ordered LaIn0.2Al0.8 (P4/mmm), neutral La vacancy (V(La)) (site 3 of 3), 40-atom cell by HSE06 -> density of states within about 0.4 eV of the Fermi energy 0.455 states/eV per atom
Mg2Zn3S4Se (Cm), neutral S vacancy (site 3 of 4), 30-atom cell, from the pure elements by r²SCAN -> E_f 4.18 eV
ordered Ti5Ta0.5Nb0.5 (C2/m) by TPSS (remark: doubtful: it includes the strain energy of another functional's geometry) -> E_f 0.08 eV atom⁻¹
alpha-ruthenium tetraphosphide, (010) slab, 11.6 Å film by HSEsol -> electron affinity χ 4.68 eV